- W(CO)₆/H₂O process for W, W(CO)₆(g) + 6 H₂O(g) → W(s) + 6 CO₂(g) + 6 H₂(g): rev-vdW-DF2 (remark: this method missed its lab check, putting depositions too far uphill) reaction energy (electronic) 0.35 eV, ΔG_rxn (200 °C, each gas at 1 bar) -2.95 eV, ΔG_rxn (300 °C, each gas at 1 bar) -3.42 eV, ΔG_rxn (400 °C, each gas at 1 bar) -3.91 eV